Simulation summary

Q: What does PBEsol give for a (001) film of Ta₃GeSi₅ (about 13 Å thick ({0001} on the underlying hexagonal axes), with Pt for the outermost Si)?
A: The density of electronic states g(E) within roughly 0.2 eV on either side of the Fermi level is 0.545 states/eV per atom.